Simulation summary

According to PBEsol, rhombohedral KInCl3 in R3, No. 146 (remark: without LO-TO splitting) has a top zone-centre optical mode of 248 cm⁻¹.
At the PET-OMat-S (machine-learned potential) level, tetragonal PbZn4S5 in I-4m2, No. 119 (remark: without LO-TO splitting) shows a top zone-centre optical mode of 308 cm⁻¹.
At the PET-OMat-S (machine-learned potential) level, Be3PbS4 in P-43m (remark: without LO-TO splitting) shows a top zone-centre optical mode of 482 cm⁻¹.
According to PET-OMat-S (machine-learned potential), trigonal Rh4NiMn5 in P3m1, No. 156 (remark: without LO-TO splitting) has a top zone-centre optical mode of 304 cm⁻¹.
At the PBEsol level, Sc3Au2Ag in P4/mmm (remark: without LO-TO splitting) shows a top zone-centre optical mode of 231 cm⁻¹.
At the PET-OMAD-S (machine-learned potential) level, tetragonal TiVMoGa4 in I-4m2, No. 119 (remark: without LO-TO splitting) shows a top zone-centre optical mode of 308 cm⁻¹.
According to MACE-MPA-0 (machine-learned potential), orthorhombic NbPtSi in Imma, No. 74 (remark: without LO-TO splitting) has a top zone-centre optical mode of 354 cm⁻¹.
At the PBEsol level, tetragonal VGeO4 in I-4, No. 82 (remark: without LO-TO splitting) shows a top zone-centre optical mode of 832 cm⁻¹.